Crystal & Case & Functional & Remark & Result \\
\hline
amorphous 1:1:2 indium-gallium-zinc oxide & O atom (neighbours Ga at 1.87 Å (which has 3 O), Zn at 1.97 Å (4 O), In at 2.16 Å (5 O), Zn at 2.32 Å (5 O); 3.04 Å from the defect) at an O vacancy (charge +1; the missing O was bonded to 2 Ga and 1 Zn; nearest metals Ga at 1.6 Å, Ga at 2.0 Å, Zn at 2.3 Å, Zn at 3.5 Å and Ga at 3.6 Å) & HSE06 on r²SCAN geometries & a learned potential made the glass; this form is never the stable one in HSE06 & net s spin on the atom (in its PAW sphere) 0.005 electrons; net p spin on the atom (in its PAW sphere) 0.065 electrons \\
Ga-Zn-O in the amorphous phase (Ga:Zn at. ratio 1:2) & Ga atom (neighbours O at 1.84, 1.84, 1.86 and 1.88 Å; nearest metal Zn at 2.75 Å; 4.42 Å from the defect) at an O vacancy (charge +1; the missing O was bonded to 4 Zn; nearest metals Zn at 1.7 Å, Zn at 2.1 Å, Zn at 2.1 Å, Zn at 2.6 Å and Zn at 3.2 Å) & LAK on r²SCAN geometries & a learned potential made the glass; this form is never the stable one in HSE06 & net s spin on the atom (in its PAW sphere) 0.006 electrons; net p spin on the atom (in its PAW sphere) 0.006 electrons; net d spin on the atom (in its PAW sphere) 0.001 electrons \\
amorphous 2:3:1 indium-gallium-zinc oxide & In atom (neighbours O at 2.09, 2.13, 2.15, 2.24, 2.26 and 2.31 Å; nearest metal In at 3.25 Å; 3.88 Å from the defect) at an O vacancy (charge +1; the missing O was bonded to 1 In, 1 Ga and 1 Zn; nearest metals Ga at 1.7 Å, Zn at 2.0 Å, In at 2.1 Å, In at 3.2 Å and Zn at 3.5 Å) & LAK on r²SCAN geometries & a learned potential made the glass; this form is never the stable one in HSE06 & net s spin on the atom (in its PAW sphere) 0.002 electrons; net p spin on the atom (in its PAW sphere) 0.002 electrons; net d spin on the atom (in its PAW sphere) 0.001 electrons \\
amorphous 2:1:2 indium-gallium-zinc oxide & Zn atom (neighbours O at 1.90 and 1.98 Å; H at 1.61 Å; nearest metal In at 2.82 Å; 1.61 Å from the defect) at an O vacancy holding one H (charge 0; as H on metal; the missing O was bonded to 2 In and 1 Zn; nearest metals Zn at 1.8 Å, In at 2.1 Å, In at 2.4 Å, Zn at 2.9 Å and Ga at 3.6 Å) & LAK on r²SCAN geometries & a learned potential made the glass; this form is never the stable one in HSE06 & net s spin on the atom (in its PAW sphere) 0.030 electrons; net p spin on the atom (in its PAW sphere) 0.059 electrons; net d spin on the atom (in its PAW sphere) 0.010 electrons \\
amorphous In-Ga-Zn oxide (In:Ga:Zn = 1:3:6) & O atom (neighbours Ga at 1.85 Å (which has 4 O), Zn at 2.02 Å (4 O), In at 2.23 Å (5 O); 2.41 Å from the defect) at an O vacancy (charge +1; the missing O was bonded to 1 In, 2 Ga and 1 Zn; nearest metals Ga at 1.7 Å, Zn at 1.9 Å, In at 2.5 Å, Ga at 2.7 Å and Ga at 3.0 Å) & r2SCAN meta-GGA & a learned potential made the glass; it may ionize in a larger cell; this form is never the stable one in HSE06 & net s spin on the atom (in its PAW sphere) 0.006 electrons; net p spin on the atom (in its PAW sphere) 0.018 electrons \\
amorphous In-Ga-Zn oxide (In:Ga:Zn = 1:4:1) & Ga atom (neighbours O at 1.87, 1.95, 1.97, 1.97, 2.11 and 2.29 Å; nearest metal Ga at 2.89 Å; 4.45 Å from the defect) at an O vacancy (charge +1; the missing O was bonded to 1 In and 1 Ga; nearest metals Ga at 1.9 Å, In at 1.9 Å, Ga at 2.7 Å, Zn at 3.0 Å and Ga at 3.6 Å) & LAK on r²SCAN geometries & a learned potential made the glass; this form is never the stable one in HSE06 & net s spin on the atom (in its PAW sphere) 0.002 electrons; net p spin on the atom (in its PAW sphere) 0.002 electrons; net d spin on the atom (in its PAW sphere) 0.001 electrons \\
In-Ga-O in the amorphous phase (In:Ga at. ratio 1:5) & O atom (neighbours Ga at 1.84 Å (which has 4 O), Ga at 1.89 Å (3 O), Ga at 2.13 Å (4 O); 2.36 Å from the defect) at an O vacancy holding one H (charge 0; as H on metal; the missing O was bonded to 3 Ga; nearest metals Ga at 1.6 Å, Ga at 1.9 Å, Ga at 2.3 Å, Ga at 3.4 Å and Ga at 3.6 Å) & r2SCAN meta-GGA & a learned potential made the glass; this form is never the stable one in HSE06 & net s spin on the atom (in its PAW sphere) 0.005 electrons; net p spin on the atom (in its PAW sphere) 0.057 electrons \\
amorphous In-Ga-Zn oxide (In:Ga:Zn = 5:1:6) & O atom (neighbours Ga at 1.96 Å (which has 4 O), Zn at 2.00 Å (4 O), In at 2.23 Å (6 O); H at 1.94 Å; 1.94 Å from the defect) with the most spin in its sphere at interstitial H (charge 0; as H on metal; nearest metals Ga at 1.8 Å, Zn at 2.6 Å, Zn at 2.7 Å, Ga at 2.7 Å and In at 3.1 Å) & HSE06 on r²SCAN geometries & a learned potential made the glass; this form is never the stable one in HSE06 & net s spin on the atom (in its PAW sphere) 0.011 electrons; net p spin on the atom (in its PAW sphere) 0.308 electrons \\
amorphous 3:1:2 indium-gallium-zinc oxide & O atom (neighbours Ga at 1.91 Å (which has 4 O), Zn at 2.05 Å (4 O), Zn at 2.09 Å (4 O), In at 2.22 Å (4 O); 3.13 Å from the defect) at an O vacancy (charge +1; the missing O was bonded to 2 In and 1 Ga; nearest metals Ga at 1.7 Å, In at 2.1 Å, In at 2.4 Å, Ga at 3.4 Å and Zn at 3.5 Å) & r2SCAN meta-GGA & a learned potential made the glass; this form is never the stable one in HSE06 & net s spin on the atom (in its PAW sphere) 0.005 electrons; net p spin on the atom (in its PAW sphere) 0.041 electrons \\
Ga2O3 with an amorphous structure & Ga atom (neighbours O at 1.82, 1.83, 1.85 and 1.85 Å; nearest metal Ga at 2.96 Å; 2.15 Å from the defect) at an O vacancy holding one H (charge 0; as H on metal; the missing O was bonded to 3 Ga; nearest metals Ga at 2.2 Å, Ga at 2.4 Å, Ga at 2.6 Å, Ga at 3.1 Å and Ga at 3.3 Å) & LAK on r²SCAN geometries & a learned potential made the glass; this form is never the stable one in HSE06 & net s spin on the atom (in its PAW sphere) -0.001 electrons; net p spin on the atom (in its PAW sphere) -0.002 electrons; net d spin on the atom (in its PAW sphere) 0.000 electrons \\
amorphous 1:3:2 indium-gallium-zinc oxide & O atom (neighbours Ga at 1.83 Å (which has 3 O), Ga at 1.83 Å (4 O), In at 2.19 Å (5 O); 3.41 Å from the defect) at an O vacancy holding one H (charge 0; as H on metal; the missing O was bonded to 1 In and 2 Ga; nearest metals Ga at 1.6 Å, Ga at 1.9 Å, In at 2.5 Å, Zn at 3.3 Å and In at 3.5 Å) & r2SCAN meta-GGA & a learned potential made the glass; it may ionize in a larger cell; this form is never the stable one in HSE06 & net s spin on the atom (in its PAW sphere) 0.005 electrons; net p spin on the atom (in its PAW sphere) 0.049 electrons \\
In-Ga-O in the amorphous phase (In:Ga at. ratio 1:2) & In atom (neighbours O at 2.07, 2.09, 2.13, 2.13, 2.21 and 2.53 Å; nearest metal Ga at 3.01 Å; 3.4 Å from the defect) at an O vacancy (charge +1; the missing O was bonded to 3 Ga; nearest metals Ga at 1.9 Å, Ga at 2.0 Å, Ga at 2.5 Å, In at 3.2 Å and Ga at 3.3 Å) & r2SCAN meta-GGA & a learned potential made the glass; it may ionize in a larger cell; this form is never the stable one in HSE06 & net s spin on the atom (in its PAW sphere) 0.003 electrons; net p spin on the atom (in its PAW sphere) 0.001 electrons; net d spin on the atom (in its PAW sphere) 0.000 electrons \\
amorphous InGaZnO4 quenched at 3 K/ps & In atom (neighbours O at 2.05, 2.16, 2.18, 2.27 and 2.32 Å; H at 2.02 Å; nearest metal Ga at 3.06 Å; 2.02 Å from the defect) at interstitial H (charge 0; as H on metal; nearest metals In at 2.0 Å, Ga at 2.1 Å, Ga at 2.7 Å, Ga at 2.7 Å and In at 2.8 Å) & HSE06 on r²SCAN geometries & a learned potential made the glass; the structure isn't a minimum in HSE06; this form is never the stable one in HSE06 & net s spin on the atom (in its PAW sphere) -0.007 electrons; net p spin on the atom (in its PAW sphere) 0.003 electrons; net d spin on the atom (in its PAW sphere) 0.018 electrons \\
amorphous 1:2:1 indium-gallium-zinc oxide & O atom (neighbours Ga at 1.92 Å (which has 4 O), Ga at 1.94 Å (4 O), In at 2.34 Å (5 O), In at 2.39 Å (6 O); 3.1 Å from the defect) at an O vacancy (charge +1; the missing O was bonded to 1 In, 1 Ga and 1 Zn; nearest metals Ga at 2.0 Å, Zn at 2.0 Å, In at 2.9 Å, Ga at 3.1 Å and Ga at 3.2 Å) & r2SCAN meta-GGA & a learned potential made the glass; this form is never the stable one in HSE06 & net s spin on the atom (in its PAW sphere) 0.003 electrons; net p spin on the atom (in its PAW sphere) 0.042 electrons \\
In-Ga-O in the amorphous phase (In:Ga at. ratio 1:1) & O atom (neighbours Ga at 1.80 Å (which has 5 O), Ga at 1.86 Å (4 O), In at 2.07 Å (4 O); 3.74 Å from the defect) at an O vacancy holding one H (charge 0; as H on metal; the missing O was bonded to 3 In; nearest metals In at 1.9 Å, In at 2.1 Å, Ga at 3.2 Å, In at 3.3 Å and In at 3.5 Å) & HSE06 on r²SCAN geometries & a learned potential made the glass; it may ionize in a larger cell; this form is never the stable one in HSE06 & net s spin on the atom (in its PAW sphere) 0.007 electrons; net p spin on the atom (in its PAW sphere) 0.053 electrons \\
amorphous 4:1:1 indium-gallium-zinc oxide & O atom (neighbours In at 2.13 Å (which has 5 O), In at 2.22 Å (5 O), In at 2.29 Å (5 O), In at 2.32 Å (5 O); 2.49 Å from the defect) at an O vacancy (charge +1; the missing O was bonded to 2 In and 1 Ga; nearest metals In at 1.9 Å, In at 2.0 Å, Ga at 2.8 Å, In at 3.2 Å and In at 4.0 Å) & r2SCAN meta-GGA & a learned potential made the glass; it may ionize in a larger cell; this form is never the stable one in HSE06 & net s spin on the atom (in its PAW sphere) 0.007 electrons; net p spin on the atom (in its PAW sphere) 0.034 electrons \\
Ga-Zn-O in the amorphous phase (Ga:Zn at. ratio 1:1) & Zn atom (neighbours O at 1.88, 1.99, 2.04 and 2.13 Å; nearest metal Zn at 2.75 Å; 5.11 Å from the defect) at an O vacancy (charge +1; the missing O was bonded to 2 Ga and 1 Zn; nearest metals Zn at 1.9 Å, Ga at 2.1 Å, Ga at 2.3 Å, Ga at 3.2 Å and Zn at 3.2 Å) & HSE06 on r²SCAN geometries & a learned potential made the glass; it may ionize in a larger cell; this form is never the stable one in HSE06 & net s spin on the atom (in its PAW sphere) 0.005 electrons; net p spin on the atom (in its PAW sphere) 0.003 electrons; net d spin on the atom (in its PAW sphere) 0.001 electrons \\
amorphous 3:2:1 indium-gallium-zinc oxide & In atom (neighbours O at 2.13, 2.16, 2.20, 2.21, 2.23 and 2.36 Å; nearest metal Ga at 3.16 Å; 2.63 Å from the defect) at interstitial H (charge 0; as H on metal; nearest metals Ga at 1.9 Å, In at 2.4 Å, In at 2.5 Å, In at 2.6 Å and Ga at 2.9 Å) & HSE06 on r²SCAN geometries & a learned potential made the glass; this form is never the stable one in HSE06 & net s spin on the atom (in its PAW sphere) -0.002 electrons; net p spin on the atom (in its PAW sphere) -0.003 electrons; net d spin on the atom (in its PAW sphere) -0.001 electrons \\
amorphous 4:2:3 indium-gallium-zinc oxide & In atom (neighbours O at 2.08, 2.08, 2.10, 2.14 and 2.22 Å; nearest metal Zn at 2.97 Å; 3.18 Å from the defect) at interstitial H (charge 0; as H on metal; nearest metals Zn at 1.7 Å, In at 2.4 Å, Zn at 3.0 Å, In at 3.2 Å and Zn at 3.2 Å) & LAK on r²SCAN geometries & a learned potential made the glass; the structure isn't a minimum in HSE06; this form is never the stable one in HSE06 & net s spin on the atom (in its PAW sphere) -0.001 electrons; net p spin on the atom (in its PAW sphere) -0.002 electrons; net d spin on the atom (in its PAW sphere) 0.000 electrons \\
amorphous 2:1:1 indium-gallium-zinc oxide & Zn atom (neighbours O at 1.92, 1.94 and 2.04 Å; nearest metal Ga at 2.62 Å; 4.61 Å from the defect) at an O vacancy holding one H (charge 0; as H on metal; the missing O was bonded to 3 In and 1 Ga; nearest metals In at 1.8 Å, In at 2.4 Å, Ga at 2.5 Å, In at 3.5 Å and In at 3.6 Å) & LAK on r²SCAN geometries & a learned potential made the glass; this form is never the stable one in HSE06 & net s spin on the atom (in its PAW sphere) 0.062 electrons; net p spin on the atom (in its PAW sphere) 0.072 electrons; net d spin on the atom (in its PAW sphere) 0.008 electrons \\
amorphous 1:1:4 indium-gallium-zinc oxide & Zn atom (neighbours O at 1.91, 1.98 and 1.99 Å; nearest metal Ga at 2.71 Å; 2.99 Å from the defect) at an O vacancy holding one H (charge 0; as H on metal; the missing O was bonded to 2 Ga and 2 Zn; nearest metals Zn at 1.4 Å, Ga at 1.9 Å, Ga at 2.3 Å, Zn at 2.6 Å and Zn at 3.0 Å) & HSE06 on r²SCAN geometries & a learned potential made the glass; this form is never the stable one in HSE06 & net s spin on the atom (in its PAW sphere) 0.044 electrons; net p spin on the atom (in its PAW sphere) 0.058 electrons; net d spin on the atom (in its PAW sphere) 0.016 electrons \\
In-Zn-O in the amorphous phase (In:Zn at. ratio 1:2) & In atom (neighbours O at 2.08, 2.08, 2.09, 2.15 and 2.35 Å; nearest metal Zn at 3.10 Å; 4.42 Å from the defect) at an O vacancy (charge +1; the missing O was bonded to 4 In; nearest metals In at 1.9 Å, In at 2.1 Å, In at 2.5 Å, Zn at 2.9 Å and In at 2.9 Å) & HSE06 on r²SCAN geometries & a learned potential made the glass; it may ionize in a larger cell; this form is never the stable one in HSE06 & net s spin on the atom (in its PAW sphere) 0.002 electrons; net p spin on the atom (in its PAW sphere) 0.000 electrons; net d spin on the atom (in its PAW sphere) 0.000 electrons \\
In-Zn-O in the amorphous phase (In:Zn at. ratio 2:1) & In atom (neighbours O at 2.12, 2.14, 2.15 and 2.23 Å; nearest metal Zn at 3.12 Å; 2.04 Å from the defect) with the most spin in its sphere at an O vacancy (charge +1; the missing O was bonded to 2 In and 1 Zn; nearest metals Zn at 2.0 Å, In at 2.0 Å, In at 2.0 Å, In at 3.6 Å and Zn at 3.6 Å) & r2SCAN meta-GGA & a learned potential made the glass; the structure isn't a minimum in HSE06; it may ionize in a larger cell; this form is never the stable one in HSE06 & net s spin on the atom (in its PAW sphere) 0.130 electrons; net p spin on the atom (in its PAW sphere) 0.088 electrons; net d spin on the atom (in its PAW sphere) 0.001 electrons \\